Computed values

- InCd2CuSe4 (I-42m), neutral cadmium monovacancy (V_Cd): r²SCAN with the RPA's correction energy of a vacancy of Cd with the RPA's correction 2.55 eV
- Ag2CdSiSe4 (I-42m), neutral Cd vacancy: r²SCAN+rVV10 with the RPA's correction energy of a vacancy of Cd with the RPA's correction 2.67 eV